DFT results

With DFT (PBEsol), we obtain for Ge13C (space group I-4m2) ((001) in-plane biaxial strain of -1%) a density of states within about 0.4 eV of the Fermi energy of 0.103 states/eV per atom, a ΔE vs. the undeformed cell of 1.761 meV/atom and an average in-plane stress (σxx + σyy)/2 (tensile > 0) of -1.393 GPa. Calculations on TaVNb2W2C6 (space group Amm2) with hybrid DFT (HSE06) yield a density of states within about 0.4 eV of the Fermi energy of 0.369 states/eV per atom and a largest normal-mode wavenumber at the simulation cell's Brillouin-zone center of 695.4 1/cm. Calculations on Ga2SbAs (space group R3m) (superlattice, 2/2 stacking) with DFT (PBEsol) yield a density of states within about 0.4 eV of the Fermi energy of 0.047 states/eV per atom. With TM, we obtain for rock salt tantalum(II) oxide a density of states within about 0.4 eV of the Fermi energy of 0.653 states/eV per atom. Calculations on TaVC2 (space group P4/mmm) with DFT (r2SCAN) yield a density of states within about 0.4 eV of the Fermi energy of 0.492 states/eV per atom, a largest normal-mode wavenumber at the simulation cell's Brillouin-zone center of 691.8 1/cm and an energy of mixing ΔE_mix (reference states: TaC and VC, both in space group Fm-3m) of 46.49 meV/atom. With DFT (r2SCAN), we obtain for Ba2Y2Li3Ag (space group I4mm) a density of states within about 0.4 eV of the Fermi energy of 0.997 states/eV per atom, a largest normal-mode wavenumber at the simulation cell's Brillouin-zone center of 288.1 1/cm and an energy of mixing ΔE_mix (reference states: BaYAg2 and BaYLi2, both in space group P4/mmm) of -9.687 meV/atom. With BEEF-vdW, we obtain for PdNi2AuSn2 (space group Cmmm) a density of states within about 0.4 eV of the Fermi energy of 0.591 states/eV per atom. Calculations on PtZn2Al (space group P4/mmm) with BEEF-vdW yield a density of states within about 0.4 eV of the Fermi energy of 0.272 states/eV per atom.